DFT results

Task: estimate the r²SCAN+rVV10 with HSE06 band edges result for platinum in an interstitial position in stibnite Sb2S3 (remark: a lower state may be missing; spin-orbit coupling matters here, and is left out; less sure for a partly filled d or f shell).
Answer: (4+/0) charge transition level above the VBM 0.66 eV, (4+/0) charge transition level below the CBM 1.16 eV, (0/2-) charge transition level above the VBM 1.18 eV and (0/2-) charge transition level below the CBM 0.65 eV

Q: What does rev-vdW-DF2 give for PtF6 on Pt(111)?
A: The d_min(F–Pt), adsorbate F to surface Pt is 2.14 angstrom and the maximum Pt-F bond length within the adsorbate is 2.02 angstrom.